{"formula": "HfPtSe4", "sg": "P2/m", "case": "at 4 GPa", "xc": "PBE+D3(BJ)", "longest distance from Pt to its first shell of neighbours [Å]": 2.586, "change in volume [%]": -7.988}
{"formula": "NiPt2CoSi4", "sg": "Pm", "case": "biaxial ε_∥ = -2%, (010) plane", "xc": "DFT-r2SCAN", "longest distance from Pt to its first shell of neighbours [Å]": 2.895, "strain normal to the (010) plane [%]": 2.465}
{"formula": "Pt2GeSi", "sg": "Pmc21", "case": "biaxial ε_∥ = +1%, (001) plane", "xc": "DFT-PBE", "longest distance from Pt to its first shell of neighbours [Å]": 3.015, "strain normal to the (001) plane [%]": -0.974}
{"formula": "NiPtSi2", "sg": "Pmn21", "xc": "DFT-PBE", "longest distance from Pt to its first shell of neighbours [Å]": 2.837}
{"formula": "Pt3ZrSe8", "sg": "C2/m", "case": "-1.5% [001] uniaxial strain", "xc": "PBE+D3(BJ)", "longest distance from Pt to its first shell of neighbours [Å]": 2.597, "mean transverse strain [%]": 0.631}
{"formula": "LuZrPtAu3", "sg": "Cm", "case": "at 8 GPa", "xc": "DFT-PBE", "longest distance from Pt to its first shell of neighbours [Å]": 3.001, "change in volume [%]": -5.174}
{"formula": "Pt4GeSi3", "sg": "Pm", "case": "biaxial ε_∥ = +0.5%, (001) plane", "xc": "DFT-PBE", "longest distance from Pt to its first shell of neighbours [Å]": 3.050, "strain normal to the (001) plane [%]": -0.483}